With r2SCAN+rVV10, we obtain for orthorhombic mercury(I) tellurite (Pma2) an average Bader volume of Hg of 26.2 Å^3, an average Bader volume of Te of 20.8 Å^3 and an average Bader volume of O of 14.5 Å^3. Calculations on triclinic SnAsI5 (P-1) with r2SCAN+rVV10 yield an average Bader volume of Sn of 26.2 Å^3, an average Bader volume of As of 20.7 Å^3 and an average Bader volume of I of 45.0 Å^3.